First-principles data

DFT (PBEsol) gives BiPd2IrSbTe (space group Pnma) a net magnetic moment μ of 0.00 Bohr magnetons per atom.

DFT (r2SCAN) gives GaTi4C2 (space group R-3m) a net magnetic moment μ of 0.00 Bohr magnetons per atom.

r2SCAN+rVV10 gives the (0 0 1) surface plane of Sc2CuTlSeS3 (space group P2/m) an E_vac − E_VBM of 4.04 eV.

r2SCAN+rVV10 predicts that VTlO2F2 (space group Cmcm) has a crystallographic density D_x of 5.44 g/cc and a cohesive energy of the solid of 4.88 eV atom⁻¹.